[r2SCAN] a-InGaZnO4 (cooling rate 270 K/ps), O atom (bonded to 2 In and 1 Ga at 1.86 to 2.18 Å), defect-free, quenched sample 7 (remark: such values missed their lab check; a learned potential made the glass; the sign means little, as η is near 1): C_Q (e²qQ/h) of ¹⁷O = 4.41 MHz, quadrupole asymmetry parameter η = 0.90
[LAK on r²SCAN geometries] amorphous multicomponent oxide with In, Ga and Zn cations in a mole ratio of 5:1:6, O atom (neighbours Zn at 1.89 Å (which has 4 O), Zn at 1.91 Å (4 O), Zn at 2.07 Å (3 O), In at 2.21 Å (7 O); 2.88 Å from the defect) at an O vacancy (charge 0; the missing O was bonded to 1 In and 3 Zn; nearest metals In at 1.5 Å, Zn at 1.5 Å, Zn at 2.4 Å, Zn at 2.9 Å and In at 3.5 Å) (remark: such values missed their lab check; a learned potential made the glass; it may ionize in a larger cell; the sign means little, as η is near 1): C_Q (e²qQ/h) of ¹⁷O = 2.45 MHz, quadrupole asymmetry parameter η = 0.88